Computed values

crystal, system, functional, remark, "harmonic-oscillator adsorption free energy at 10 Pa, 200 °C [eV]", "harmonic-oscillator adsorption free energy at 10 Pa, 300 °C [eV]", "harmonic-oscillator adsorption free energy at 10 Pa, 400 °C [eV]"
cyclo[CH2CH2CH2CH2CH2CH2CHCH] adsorbed on Al/Cu-terminated η2-CuAl(001) (axes b < c < a), -, optB88-vdW//rev-vdW-DF2, the same calculation in rev-vdW-DF2 missed its lab check on binding energies, -0.17, 0.12, 0.40
C2H6 adsorbed on Ir(100), -, rev-vdW-DF2, this method missed its lab check on binding energies, 0.65, 0.84, 1.03
"surface-bound cyclo-CH(SiCl3)CHCHCHCH on Si-terminated, (210)-oriented HfSi (unit cell with b < c < a)", -, optB88-vdW//rev-vdW-DF2, the same calculation in rev-vdW-DF2 missed its lab check on binding energies, 0.09, 0.36, 0.63
adsorbate cyclo[C(CH2CH3)CH2CH2CH2CH] on a CoSi2(110) slab with Co and Si both in the terminating layer, -, rev-vdW-DF2, this method missed its lab check on binding energies, 0.23, 0.52, 0.81
Al(CH3)F2 adsorbed on Al-terminated Ni2Al3(10-11), -, optB88-vdW//rev-vdW-DF2, the same calculation in rev-vdW-DF2 missed its lab check on binding energies, -1.10, -0.83, -0.57
HfCp2Cl2 adsorbed on Hf/N-terminated HfN(100), -, rev-vdW-DF2, this method missed its lab check on binding energies, -0.43, -0.16, 0.11
SiBr3N(CH3)2 on the Mo/Si-terminated (110) surface of tetragonal MoSi2, -, RPBE//rev-vdW-DF2, the same calculation in rev-vdW-DF2 missed its lab check on binding energies; an adsorbate has partly split, 0.75, 1.03, 1.30
Al(N(CH3)2)Cl2 adsorbed on Al/Cu-terminated θ-CuAl2(101), -, RPBE//rev-vdW-DF2, the same calculation in rev-vdW-DF2 missed its lab check on binding energies, 0.43, 0.71, 0.98
Al[N(CH3)2]2Cl adsorbate on the Al-terminated NiAl(100) slab, -, rev-vdW-DF2, this method missed its lab check on binding energies, -1.98, -1.65, -1.33
HMe-amd adsorbed on Ni/Si-terminated NiSi(010) (axes b < a < c), "HMe-amd: N,N'-dimethylacetamidine", optB88-vdW//rev-vdW-DF2, the same calculation in rev-vdW-DF2 missed its lab check on binding energies, -0.77, -0.45, -0.13
HCN adsorbed on Rh(100), -, r2SCAN+rVV10//rev-vdW-DF2, the same calculation in rev-vdW-DF2 missed its lab check on binding energies, -1.23, -0.97, -0.72
Zr(CH3O)(MeCp)2(CH3) adsorbed on Al-terminated D023-ZrAl3(110), -, r2SCAN+rVV10//rev-vdW-DF2, the same calculation in rev-vdW-DF2 missed its lab check on binding energies, 0.19, 0.52, 0.84
Zr(CH3)2Cp2 adsorbed on Si-terminated ZrSi2(021) (axes c < a < b), -, optB88-vdW//rev-vdW-DF2, the same calculation in rev-vdW-DF2 missed its lab check on binding energies, 0.19, 0.49, 0.78
Mo((CH3)3CN)2(N(CH3)2)2 adsorbed on Si-terminated Mo3Si(110), -, rev-vdW-DF2, this method missed its lab check on binding energies, -1.25, -0.84, -0.44
surface-bound CH3CHCH2 on silicon-terminated Mo5Si3(110), -, optB88-vdW//rev-vdW-DF2, the same calculation in rev-vdW-DF2 missed its lab check on binding energies, -0.04, 0.23, 0.50
TaH3Cp2 adsorbed on N-terminated ε-TaN(10-11), -, RPBE//rev-vdW-DF2, "the same calculation in rev-vdW-DF2 missed its lab check on binding energies; an adsorbate's ring lies on the surface, and has nearly left its metal", -0.03, 0.27, 0.56